Calculated properties

1. a-InGaZnO₄ with OH coverage of 6.9 nm⁻², surface O atom (bonded to Ga and In; accepting an H bond from N; 1.2 Å below the adsorbate-free surface's top heavy atom) beside reacted Sn(NMe2)4 (turned into C8H25N4Sn (with H from the slab, on Ga and O)), coverage 0.86 per nm²: r2SCAN+rVV10 (remark: one small patch, and a learned potential made the glass; the surface is metastable, as it has a lower form; other products may be lower) oxygen–gallium bond length 1.81 Å, oxygen–indium bond length 2.06 Å, H···A contact length of the accepted hydrogen bond (D = N) 1.58 Å